Calculated properties

Within r2SCAN+rVV10, the reaction [C2H5O]* + MoO2Cl2 → Cl* + [C2H5O]MoO2Cl at a full inhibitor layer of ethanol (bound by EtOH + OH* → C2H5O* + H2O; 5.4 per nm²) on OH-terminated amorphous Al2O3 (7.2 OH nm⁻²) (1.11 nm² periodic slab model) (remark: an unconfirmed saddle; one patch of a glass that a learned potential made; the slab has a lower form) is found to have a Bader charge of the reacting Al atom at the transition state of 2.58 e, a Bader charge of the reacting O atom at the transition state of -1.10 e, a Bader charge of the reacting Mo atom at the transition state of 2.58 e and a Bader charge of the reacting Cl atom at the transition state of -0.69 e.

Within r2SCAN+rVV10, the reaction N-AlMe2* + NH3 + NH3 → N-AlMe(NH2)* + CH4 + NH3 (co-reactant's ligand exchange; following N-H* + AlMe3 → N-AlMe2* + CH4; the grafted Al is bonded to one N and one NH2 of the surface) on AlN(10-10) with adsorbed NH2 (one per top Al) and H (one per top N) (0.93 nm² simulation cell) is found to have a Bader charge of the reacting Al atom at the transition state of 2.49 e and a Bader charge of the reacting C atom at the transition state of -0.56 e.